ScIn2P2As [P-6m2], at 1.5 GPa | DFT-PBE | density of states N(E) averaged over approximately EF ± 0.2 eV 0.146 states/eV per atom
NiFe [P2/m] | WC | density of states N(E) averaged over approximately EF ± 0.2 eV 0.772 states/eV per atom | spin polarization near the Fermi level -57.61 % | largest on-site spin moment 2.586 Bohr magnetons [lab value: Fe0.5Ni0.5 (alloy, Fm-3m): ordered moment 2.6 μB (for Fe, neutron diffraction and magnetometry)]
L12 Pt3Ga | DFT-PBEsol | density of states N(E) averaged over approximately EF ± 0.2 eV 0.625 states/eV per atom | mean Fermi velocity ⟨vF⟩ 3.541 10⁵ m/s | G_Hill 94.49 GPa | Young's modulus E in the Hill approximation 251.8 GPa | elastic stiffness c11 347.4 GPa | elastic stiffness c12 201.6 GPa
HfTaSi2 [P4/mmm] | DFT-r2SCAN | density of states N(E) averaged over approximately EF ± 0.2 eV 0.476 states/eV per atom | mean Fermi velocity ⟨vF⟩ 5.408 10⁵ m/s | G_Hill 66.44 GPa | Young's modulus E in the Hill approximation 172.9 GPa | elastic stiffness c11 228.4 GPa | elastic stiffness c12 157.6 GPa
Hf5C3Al2 [C2/m], at 3 GPa | DFT-r2SCAN | density of states N(E) averaged over approximately EF ± 0.2 eV 0.215 states/eV per atom
WNb2C3 [P-3m1], at 5 GPa | DFT-PBE | density of states N(E) averaged over approximately EF ± 0.2 eV 0.405 states/eV per atom
C15 HfZn2 [Fd-3m], +4.5% shear strain between [001] and [110] | DFT-PBEsol | density of states N(E) averaged over approximately EF ± 0.2 eV 1.103 states/eV per atom | energy relative to the unstrained structure 6.419 meV per atom | shear stress 2.975 GPa
Mg2ScPO2 [I4/mmm] | DFT-PBEsol | density of states N(E) averaged over approximately EF ± 0.2 eV 0.020 states/eV per atom
RhCoNi2 [C2/m] | DFT-PBEsol | density of states N(E) averaged over approximately EF ± 0.2 eV 1.238 states/eV per atom | mean Fermi velocity ⟨vF⟩ 2.899 10⁵ m/s | spin polarization near the Fermi level -46.53 % | largest on-site spin moment 1.679 Bohr magnetons
BaMnAu2 [P4/mmm], -1% biaxial strain in the (110) plane | DFT-PBEsol | density of states N(E) averaged over approximately EF ± 0.2 eV 0.657 states/eV per atom | mean Fermi velocity ⟨vF⟩ 4.852 10⁵ m/s | spin polarization near the Fermi level -42.77 % | largest on-site spin moment 3.860 Bohr magnetons | energy relative to the unstrained structure 2.192 meV per atom | mean in-plane stress (negative in compression) -1.520 GPa
Ba2PbSnO6 [P4/mmm], +0.5% isotropic strain within the (001) plane | DFT (LDA) (remark: doubtful) | density of states N(E) averaged over approximately EF ± 0.2 eV 0.079 states/eV per atom
PbSiGe2 [Pmm2], +1.6% uniaxial strain along [100] | DFT-PBE | density of states N(E) averaged over approximately EF ± 0.2 eV 0.073 states/eV per atom | energy relative to the unstrained structure 1.583 meV per atom | uniaxial stress σ (positive in tension) 1.147 GPa